Computed values

When Sc2AlInSe6 [Cm] is calculated with r²SCAN+D3(BJ), the computed bandgap is 1.01 eV.

When In substituting for Al (4-fold site) in Ca2Al2O5 [Fmmm] (1 in 8) is calculated with HSE06 (remark: doubtful: it includes the strain energy of another functional's geometry), the substitution energy E_sub is 4.70 eV.

We ran PBEsol on a cadmium-on-bismuth substitution in Ba2Au7Bi [P-4m2, #115] (substituted fraction x = 1/4) and found that its D(E) averaged from about 0.4 eV below to about 0.4 eV above EF is 0.351 states/eV per atom.

We ran TASK on an indium-on-aluminum substitution in FeGa4Al [I4/mcm, #140] (substituted fraction x = 1/4) (remark: doubtful) and found that its electron spin polarization in an energy window around EF is -35.72 %, its M_tot per cell is 6.642 μ_B and its largest local magnetic moment (spin contribution) is 2.036 μ_B.

We ran HSE06 on a (100)-oriented surface of HfMoGe [Pnma, #62] (d_slab = 7.0 Å) and found that its computed bandgap is 0.00 eV.

We ran AM05 on neutral antisite cobalt on the sulfur sublattice in CoPS [Pmn2_1, #31] (24-atom simulation cell, with respect to the elemental phases) (remark: doubtful: it includes the strain energy of another functional's geometry) and found that its E_form is 3.54 eV.

When a neutral vacancy on the phosphorus sublattice (site 3 of 6) in Al7P6As [R3m, #160] (56-atom supercell) is calculated with r2SCAN (remark: doubtful: the moment doesn't fit the electron count, so bands are partly filled on this k-mesh), the M_tot per cell is 0.778 μ_B and the largest local magnetic moment (spin contribution) is 0.074 μ_B.

We ran r²SCAN+rVV10 on an iron-on-cobalt substitution in Ru2CoCu2Al5 [P4mm, #99] (substituted fraction x = 1/4) and found that its D(E) averaged from about 0.4 eV below to about 0.4 eV above EF is 0.349 states/eV per atom, its electron spin polarization in an energy window around EF is -5.98 %, its M_tot per cell is 3.672 μ_B and its largest local magnetic moment (spin contribution) is 2.327 μ_B.

When CmCd3O4 [Pm-3m] is calculated with HSEsol, the magnetization M is 0.88 μB per atom.

We ran r2SCAN on a nickel-on-aluminum substitution (site 1 of 3) in Ca2Pt3CuAl4 [C222, #21] (substituted fraction x = 1/12) and found that its lattice parameter a is 6.004 angstrom, its unit cell dimension b is 6.034 angstrom, its lattice parameter c is 10.13 angstrom, its mean dopant-site bond length (CN = 4) is 2.537 angstrom and its change in cell volume per atom is -1.095 %.

When a calcium-on-silver substitution in Ag3NO3Se [R3c, #161] (substituted fraction x = 1/12) is calculated with SevenNet-l3i5 (machine-learned potential), the substitution energy E_sub is -4.74 eV.

We ran rev-vdW-DF2 on PdSeICl [P-1] and found that its computed minimum direct band gap is 0.848 eV.

We ran HSE12s on a slab model of the (001) surface of Ba2Sr2Zn (about 13 Å thick, orientation given in the ordered crystal's axes, with europium in place of the outermost strontium) and found that its D(E) averaged from about 0.2 eV below to about 0.2 eV above EF is 0.968 states/eV per atom, its electron spin polarization in an energy window around EF is 31.52 % and its largest local magnetic moment (spin contribution) is 7.328 μ_B.

When a germanium-on-silicon substitution in La3FeAl3Si2 [P31m, #157] (substituted fraction x = 1/6) is calculated with r2SCAN, the substitution energy E_sub is -0.38 eV.

When the (110) surface of Nb3Au [P4/mmm] (11.9 Å film) is calculated with r²SCAN+SOC, the workfunction is 4.43 eV.

We ran TASK on a (100)-oriented surface of GaAl2AsSb2 [I-4m2, #119] (d_slab = 8.5 Å) and found that its ionization energy is 5.00 eV.